First-principles data

Within r²SCAN+rVV10, Sr₂Sb₂Se₅ (Ima2) is found to have an electrons per atom (filled shells, Sb 5s) of 1.8, a band centre from the valence band top (filled shells, Sb 5s) of -9.10 eV, an electrons per atom (filled shells, Sb 5p) of 2.6, an electrons per atom (filled shells, Se 4p) of 4.9 and a band centre from the valence band top (filled shells, Se 4p) of -2.72 eV. Within DFT-r2SCAN, Au₁₁PdBa (C2/m) is found to have a states at the Fermi level per eV per atom of its element (Ba 5d) of 0.30, a states at the Fermi level per eV per atom of its element (Pd 4d) of 0.33 and a states at the Fermi level per eV per atom of its element (Au 5d) of 0.080. Within DFT-r2SCAN, WVTa₂ (Fm3̄m) is found to have a formation energy of -0.07 eV per atom. Within DFT-r2SCAN, V₃Ti₂Si₄ (P2₁/c) is found to have a plasma frequency of 2.74 eV, a rms Fermi velocity of 2.99 ×10⁵ m/s, a resistivity times mean free path of 20.6 ×10⁻¹⁶ Ω m², a lowest plasma frequency of 2.49 eV, a highest plasma frequency of 2.98 eV and a resistivity times mean free path along best axis of 17.9 ×10⁻¹⁶ Ω m².